{"formula": "CoNiGe2", "sg": "Pmc21", "xc": "optB88-vdW", "density of states within about 0.2 eV of the Fermi level [states/eV per atom]": 0.365}
{"formula": "CaCo2Si2", "sg": "I4/mmm", "xc": "rSCAN", "volume [Å³/atom]": 14.7}
{"formula": "argutite (germania)", "xc": "DFT (r2SCAN)", "lattice constant a [Å]": 4.411, "lattice constant c [Å]": 2.870, "density [g/cm³]": 6.223, "mean distance to the nearest neighbour [Å]": 1.877, "mean distance from Ge to its 6 nearest neighbours [Å]": 1.888, "experiment": "a = 4.39, c = 2.86 Å (rutile), density 6.3 g/cm³ (tetragonal)"}
{"formula": "ordered SrZnGe0.5Sn0.5", "sg": "P-6m2, hexagonal", "xc": "MS2", "remark": "doubtful: it includes the strain energy of another functional's geometry", "energy of formation [eV/atom]": -0.51}